Simulation summary

Formula; Symmetry; System; Method; Remark; Result
hydroxylated bixbyite In2O3(111), with 3.4 bridging OH per nm²; -; "F atom (in C5HF6O2; bonded to C; one of 6 alike) of reacted hexafluoroacetylacetone (enol) (split into C5HF6O2 (on In) and H (on O)), coverage 0.56 per nm²"; HSE06 ΔSCF on r2SCAN+rVV10 geometries; "not checked against measurements; other products may be lower"; core-level F 1s binding-energy shift (relative to F bonded to C in gaseous Hhfac, a mean over 6 such atoms) -1.93 eV
rutile GeO₂; -; Sc-for-Ge substitution; HSE06 hybrid DFT; not checked against measurements; emission width at 300 K (electron capture at charge 0) 0.72 eV
the aqueous cleavage of the Ge-Ge bond of Ge(GeH3)(OH)2-GeH3 (a cluster model of germanium) by OH⁻; -; 2 further explicit waters, etchant at 1 mol/L, associative path; ωB97M-V/SMD//B3LYP-D4; this method missed its lab check; "electronic energy of the reactant complex relative to the separated reactants -54.0 kJ/mol; electronic energy of the first transition state relative to the separated reactants (Ge-O forms) -35.0 kJ/mol; electronic energy of the first intermediate relative to the separated reactants (adduct) -48.7 kJ/mol; electronic energy of the second transition state relative to the separated reactants (Ge-Ge breaks) -19.9 kJ/mol; electronic energy of the second intermediate relative to the separated reactants (with the bond broken and a new group on the center) -27.4 kJ/mol; electronic energy of the third transition state relative to the separated reactants (H transfer) 15.0 kJ/mol"
zinc-blende SiGe; -; complex formed by a P-for-Si substitution and a Si vacancy, ordered compound, not a random alloy, M_tot(q = +1) = 0 μB, M_tot(q = 0) = 1 μB; HSE06 hybrid DFT; "the same atoms are lower as another defect; the spin is unsure; such energies were too low in their lab check"; "vertical emission energy if radiative (electron capture at charge +1) 0.82 eV; vertical photoionization energy (electron release from charge 0) 1.03 eV; vertical emission energy if radiative (hole capture at charge 0) 0.06 eV; vertical photoionization energy (hole release from charge +1) 0.27 eV"
amorphous SiO2 with 4.1 F per nm²; -; "etch step (*O)2SiF2 + Cl(g) → (*O)SiClF2 + *O• (Cl• breaking the Si-O back bond, from the Si side; once the site has reacted with 1 HF), at a site where one Si atom starts bonded to F at 1.56, F at 1.57, O at 1.60, O at 1.60 Å, 1.45 nm² cell"; transition-state theory on HSE06-D3(BJ)//r2SCAN+rVV10; "this method missed its lab check on barriers; one patch of a glass that a learned potential made; one site of one small amorphous model; semilocal DFT tends to lower or remove radicals' barriers; the surface is metastable, as it has a lower form"; "log10 of the rate constant of crossing the barrier in s⁻¹ (from the adsorbed state, 25 °C) -11.8; log10 of the rate constant of crossing the barrier in s⁻¹ (from the adsorbed state, 250 °C) -1.7; log10 of the rate constant of crossing the barrier in s⁻¹ (from the adsorbed state, 600 °C) 3.7"
Al₂O₃(1-102) (α phase, clean surface); -; "C atom (in C2H3O2; bonded to 2 O and C) of reacted acetic acid (split into C2H3O2 (on Al) and H (on O)), adsorbed at a surface density of 0.82 × 10¹⁴ per cm²"; PBEsol ΔSCF on r2SCAN+rVV10 geometries; "other products may be lower; less sure, as electrons probably drifted into a level that the hole pulls down"; core-level C 1s binding energy (from the vacuum level of the adsorbate-free surface, calibrated to one measured line) 294.36 eV
wurtzite AlN; P63mc; Sc on Al's site next to interstitial N, charge +2, spin 1/2, about Cs symmetry, nucleus: Sc with 6 N at 2.00 to 2.34 Å, part of the defect, 2.33 Å from the atom with the most spin; PBEsol on HSE06 geometries; -; net spin on the atom (in its Voronoi cell) 0.033 electrons
In-Ga-Zn oxide (amorphous, 3:2:1 metal atomic ratio); -; "In atom (neighbours O at 2.08, 2.09, 2.14 and 2.15 Å; nearest metal Ga at 3.04 Å; 1.94 Å from the defect) at an O vacancy with one H 3.3 Å away (charge 0; as H on metal; the missing O was bonded to 1 Ga and 3 Zn; the metals nearest to the vacant site are Ga at 1.7 Å, In at 1.9 Å, Zn at 2.2 Å, Ga at 3.3 Å and In at 3.8 Å)"; HSE06 on r2SCAN geometries; "a learned potential made the glass; this form is never the stable one in HSE06"; "net s spin on the atom (in its PAW sphere) 0.061 electrons; net p spin on the atom (in its PAW sphere) 0.054 electrons; net d spin on the atom (in its PAW sphere) 0.014 electrons"
amorphous indium-zinc oxide (5:1 In:Zn); -; "In atom (bonded to 5 O; to 6 O without the defect; 2.71 Å from the defect) at an O vacancy with one H 3.7 Å away (charge -1; as H on metal; the missing O was bonded to 3 In; the metals nearest to the vacant site are In at 1.9 Å, In at 2.0 Å, In at 2.4 Å, In at 2.7 Å and Zn at 4.0 Å)"; r2SCAN meta-GGA; "such values missed their lab check, which had only other elements; a learned potential made the glass; the structure isn't a minimum in HSE06; it may ionize in a larger cell; metals trap two of the electrons, and in HSE06 such forms are almost never as stable as charge +1"; "quadrupole coupling C_Q of ¹¹⁵In 233 MHz; field-gradient asymmetry η 0.48"
N dangling bond (backed by three Ga) near the interface of SiO₂ on the polar faces of Al₀.₂₅Ga₀.₇₅N; -; 0.9 Å into the Al0.25Ga0.75N from interface 2, the N face, (000-1), of Al0.25Ga0.75N against SiO2, total charge 0, reaction: N-H + H′2 → N-H′ + HH′; r2SCAN meta-GGA; "one path at one site in one model; not checked against measurements"; "forward barrier 2.49 eV; reverse barrier 2.49 eV; reaction energy (final less initial state) 0.00 eV"
bare W(110) slab; -; "surface W atom (bonded to 10 W, and to 2 Cl of the adsorbate; 0.1 Å above the adsorbate-free surface's top heavy atom) beside reacted InCl3 (split into In (on W) and 3 × Cl (on W)), adsorbed at a surface density of 0.88 × 10¹⁴ per cm²"; r2SCAN+rVV10; other products may be lower; "shortest bond length W-W 2.72 Å; longest bond length W-W 3.19 Å; shortest bond length W-Cl (to the adsorbate) 2.59 Å; longest bond length W-Cl (to the adsorbate) 2.64 Å"
W(CO)₆ on H-terminated 4H-SiC(0001), all top-layer Si dangling bonds capped by H; -; associative (non-dissociative) adsorption at 1.02 nm⁻²; HSE06-D3//r2SCAN+rVV10; not checked against measurements; adsorption energy (negative if bound) -0.45 eV
Co(iPr-dad)2 adsorbed on Co/Si-terminated CoSi(100) precovered with 14.1 Si per nm²; -; 1.56 nm² cell, iPr-dad: 1,4-diisopropyl-1,4-diazabutadiene; rev-vdW-DF2; the surface itself rearranges; "net Bader charge on the adsorbate -0.36 e; work function change on adsorption -0.83 eV; highest harmonic wavenumber of the adsorbate 3100 cm-1"
amorphous In-Zn oxide (In:Zn = 1:3); -; "O atom (bonded to 2 In and 2 Zn; 2.71 Å from the defect) at an O vacancy with one H 3.5 Å away (charge -1; as H on metal; the missing O was bonded to 1 In and 3 Zn; the metals nearest to the vacant site are Zn at 1.5 Å, Zn at 2.0 Å, Zn at 2.1 Å, In at 2.1 Å and In at 3.5 Å)"; LAK on r2SCAN geometries; "such values missed their lab check; a learned potential made the glass; it may ionize in a larger cell; metals trap two of the electrons, and in HSE06 such forms are almost never as stable as charge +1"; quadrupole coupling C_Q of ¹⁷O -1.47 MHz
near-interfacial As DB site (backed by one In and two Ga) with chlorine added to it in the Al₂O₃/In₀.₅Ga₀.₅As(110) heterostructure; -; distance into In₀.₅Ga₀.₅As from interface 1: 0.6 Å (upper (110) face of In₀.₅Ga₀.₅As, Al₂O₃ overlayer); HSE06 hybrid DFT; "one site in one model; the passivant doesn't stay bonded at the defect; the defect moves or rebonds away from this site; its depth differs with its charge; this method missed its lab check"; isotropic As-75 hyperfine coupling of the atom with the most spin (charge state -1) 54.8 MHz
GaN(10-10), with one OH on each top Ga and one H on each top N, after replacing 6.1 OH per nm² by Cl; -; removal of one surface atom as GaCl3(g), 0.99 nm² cell; r2SCAN+rVV10; "not checked against measurements; an upper bound"; removal energy (at the easiest site found, with any ligands taken from the surface) 6.16 eV
a free-standing (011) film of 8 cation layers cut from polar orthorhombic (Pca21) HfO2; -; polar axis c, bare; r2SCAN+rVV10; "not checked against measurements; it may have no barrier to the lower form; only metastable"; vacuum level at the polarization's positive face minus that at its negative face -2.06 eV
gaseous AsH(SiH3); -; name: hydrido(silyl)arsenic; G0W0@ωB97X-D3(BJ)//ωB97X-D3(BJ); not checked against measurements; "binding energy of occupied level 7 (counted from the highest, with levels of like energy grouped) 17.4 eV; binding energy of occupied level 8 (counted from the highest, with levels of like energy grouped) 19.6 eV; binding energy of occupied level 9 (counted from the highest, with levels of like energy grouped) 20.3 eV"
β-Si3N4(0001) with 6.0 NH2 and 6.0 NH per nm²; -; reaction N-H* + Al(NMe2)3 → N-Al(NMe2)2* + HNMe2 (first ligand exchange), 1.50 nm² cell; HSE06-D3(BJ)//r2SCAN+rVV10 with a ωB97M-V cluster correction; r2SCAN+rVV10 missed its lab check on barriers; "activation barrier (from the adsorbed state) 0.73 eV; transition-state energy (relative to the separated reactants) -0.71 eV; reverse barrier (from the adsorbed products) 1.26 eV"
short-circuited W(110)/Pca2_1-Hf₀.₅Zr₀.₅O₂(001)/W(110) heterostructure; -; 8-cation-layer film, cation-ordered, strained bcc W electrodes matching the film, abrupt single domain, cubic fluorite taken as zero polarization, P pointing from bottom interface to top, one O added between cation planes 2 and 3 from the bottom, 1 per 79 Å², charge-neutral cell, counting starts at the interface P points away from; r2SCAN+rVV10; "not checked against measurements; the added atom left the layer that it was put in"; "mean cation Bader charge in cation plane 1 2.49 e; mean cation Bader charge in cation plane 2 2.66 e; mean cation Bader charge in cation plane 3 2.67 e; mean cation Bader charge in cation plane 4 2.67 e; mean cation Bader charge in cation plane 5 2.67 e; mean cation Bader charge in cation plane 6 2.67 e"
gaseous GeMe3(NCO); -; name: (isocyanato)trimethylgermane; binary-encounter-Bethe (BEB) theory on Hartree-Fock orbitals with an ωB97M-V threshold; this method missed its lab check; peak total electron-impact ionization cross section 15.5 Å²
monoclinic ZrO₂; -; complex formed by a Mg-for-Zr substitution and an Y-for-Zr substitution, ground-state configuration in each charge state; HSE06 hybrid DFT; "the supercell may bias an open shell's anisotropy; its two charges lie on unlike sites or axes; not checked against measurements"; "transition level above the valence band top at a hydrostatic volume change of -1.5% (0/-1) 1.120 eV; transition level above the valence band top at a hydrostatic volume change of +1.5% (0/-1) 1.147 eV; transition level above the valence band top at -2% biaxial strain in the (001) plane (0/-1) 1.282 eV; transition level above the valence band top at +2% biaxial strain in the (001) plane (0/-1) 1.031 eV; transition level above the valence band top at -1% strain under uniaxial stress along [100] (0/-1) 1.178 eV; transition level above the valence band top at +1% strain under uniaxial stress along [100] (0/-1) 1.067 eV"
Sn-doped InAs (F-43m, 5.6×10²⁰ cm⁻³, 3.12% of As sites substituted); -; periodic impurity array (q = 0), undoped r2SCAN+rVV10 latt. params., w/o SOC; HSE06 on r2SCAN geometries; not checked against measurements; "shift on doping of the lowest level into which the valence band edge splits -0.478 eV; spectral weight of the lowest level into which the valence band edge splits 18 %; shift on doping of the second-lowest level into which the valence band edge splits 0.217 eV; spectral weight of the second-lowest level into which the valence band edge splits 80 %"
bare buckled-dimer Si(100)-p(2×2) surface; -; "band of the C-C stretch of CH3 bonded to C (mixed with the N-C stretch of CH2 bonded to C and N; N-C stretch of CH3 bonded to N; the 2nd highest in wavenumber of 3 such; one mode per cell) at the reacting site after the step Hf(NEtMe)4 → Hf(NEtMe)3* + NEtMe*, computational cell 1.2 nm² in area"; r2SCAN+rVV10; the product may have lower forms; harmonic wavenumber 1000 cm-1
second transition state in the aqueous cleavage of the Si-Sb bond of SiH2(OH)-SbH2 (a cluster model of antimony-doped silicon) by HF2⁻ with NH4⁺; -; "3 further explicit waters, etchant at 1 mol/L, its parts already together, associative path; at this point: Si-Sb breaks"; B3LYP-D4/C-PCM; -; "Si-Sb distance (bond to the leaving group) 3.328 Å; magnitude of the imaginary frequency 64 cm-1"
thermal ALD of NiAl on Al-terminated NiAl(100) using Ni(allyl)Cp followed by Al(CH₃)₃; -; doses: 10 Pa for 2 s then 100 Pa for 10 s, with 5 s purges; a mean-field microkinetic model on r2SCAN+rVV10//rev-vdW-DF2 (worse than guessing on published processes); "this model missed its lab check; growth from the precursor alone may be false; the precursor already loosens a ligand as it lands; the model has no sink for the precursor's carbon, so any that stays limits growth; saturation is unsure, as dense layers rebuild the surface; no growth of NiAl, with solid C favoured; that may be false, as this functional puts deposition too far uphill; the co-reactant alone keeps depositing its own metal"; "net Al growth per cycle (300 °C) 0.77 atoms/nm²; net Ni growth per cycle (300 °C) 0.00 atoms/nm²"
initially clean Rh(111) after adsorption of 12.1 N atoms per nm²; -; periodic surface cell, 0.75 nm² in area; RPBE//r2SCAN+rVV10; "a rebuilt layer, which a real surface needn't reach; r2SCAN+rVV10 missed its lab check on level shifts; r2SCAN+rVV10's magnetism here may be an artefact"; "work function 5.42 eV; change in work function from the unmodified surface 0.44 eV"
OsAl; Pm-3m; rearranged defect that replaces one Al with N; r2SCAN meta-GGA; "may depend on the cell's size; probably only metastable against splitting into two defects"; "relaxation volume (216-site supercell) 6.2 Å³; distance from the defect atom to the nearest Al atom 1.83 Å; Bader charge of the N defect atom -1.78 e"
gaseous Nb(SiMe3)F4; -; name: tetrafluoro(trimethylsilyl)niobium; binary-encounter-Bethe (BEB) theory on G0W0 levels//ωB97X-D3(BJ); not checked against measurements; "total electron-impact ionization cross section at 70 eV 20.9 Å²; total electron-impact ionization cross section at 100 eV 21.1 Å²; total electron-impact ionization cross section at 200 eV 17.6 Å²; total electron-impact ionization cross section at 500 eV 10.9 Å²; total electron-impact ionization cross section at 1000 eV 6.71 Å²"
InGaZnO₄; P2/m; O vacancy, host with Ga and Zn in rows, net charge +1, electron spin 1/2, O position whose 3 In and 1 Zn neighbours average 2.12 Å away, roughly Cs-symmetric; DD-PBE0 on HSE06 geometries; this charge is never the stable one; "net spin on all the Ga atoms 0.02 electrons; net spin on all the In atoms 0.42 electrons; net spin on all the O atoms 0.46 electrons; net spin on all the Zn atoms 0.10 electrons"
amorphous indium-zinc oxide (1:5 In:Zn); -; "Zn atom (bonded to 4 O; 2.58 Å from the defect) at interstitial H (charge +1; as a hydroxyl; nearest metals Zn at 2.3 Å, Zn at 2.4 Å, Zn at 2.6 Å, Zn at 2.7 Å and Zn at 2.8 Å)"; LAK on r2SCAN geometries; "such values missed their lab check; a learned potential made the glass; includes a lasting rearrangement of the glass"; quadrupole coupling C_Q of ⁶⁷Zn 18.9 MHz
Ir; Fm-3m; In on Ir's site at the 1/2⟨110⟩ edge dislocation, Burgers vector 1/2⟨110⟩, line along ⟨112⟩, glide plane (111), one defect per 9.4 Å of line; r2SCAN on PBEsol geometries; this method missed its lab check in other metals; binding energy to the dislocation (positive if they attract) 1.31 eV